{"compound": "LaAu4Pd", "space_group": "F-43m", "method": "PET-MAD-S 1.6 (machine-learned potential)", "bulk elastic modulus [GPa]": 116}
{"compound": "Cr6S", "space_group": "P-31m", "method": "HSE", "bulk elastic modulus [GPa]": 238}
{"compound": "rhombohedral Ca2Ni3Au", "space_group": "R-3m, No. 166", "method": "PET-OMat-S (machine-learned potential)", "bulk elastic modulus [GPa]": 94}
{"compound": "orthorhombic VMoP2", "space_group": "Pmm2, No. 25", "system": "1 + 1 superlattice", "method": "PET-MAD-S 1.6 (machine-learned potential)", "bulk elastic modulus [GPa]": 182}
{"compound": "hexagonal Pd3Cu", "space_group": "P63/mmc, No. 194", "method": "PET-MAD-S 1.6 (machine-learned potential)", "bulk elastic modulus [GPa]": 170}
{"compound": "trigonal BaSrPd2Zn2", "space_group": "P-3m1, No. 164", "method": "GGA-PBEsol", "bulk elastic modulus [GPa]": 53}
{"compound": "TaPdSi", "space_group": "P-62m", "method": "GGA-PBEsol", "bulk elastic modulus [GPa]": 222}
{"compound": "cubic Sr4Cd", "space_group": "Pm-3m, No. 221", "method": "GGA-PBEsol", "bulk elastic modulus [GPa]": 15}
{"compound": "rhombohedral TlCd2BO3BrCl", "space_group": "R3, No. 146", "method": "GGA-PBEsol", "bulk elastic modulus [GPa]": 26}
{"compound": "tetragonal CuHg2GaS4", "space_group": "I-4, No. 82", "method": "PET-OMat-S (machine-learned potential)", "bulk elastic modulus [GPa]": 60}
{"compound": "Ca4TeSI2", "space_group": "P2/m", "method": "PET-OMat-S (machine-learned potential)", "bulk elastic modulus [GPa]": 28}
{"compound": "trigonal SrMg2PAs", "space_group": "P3m1, No. 156", "method": "HSE", "bulk elastic modulus [GPa]": 55}